HSE06 hybrid DFT gives monoclinic Y₃LaO₆ (space group Cm) an energy of mixing from La2O3 and Y2O3 in the P-3m1 structure of 18.87 meV/atom. PET-OMat-S (machine-learned potential) predicts that monoclinic lanthanum yttrium oxide (space group C2/m) (remark: doubtful: the cell and its end members may not have kept one structure) has an energy of mixing from La2O3 and Y2O3 in the P-3m1 structure of 23.37 meV/atom.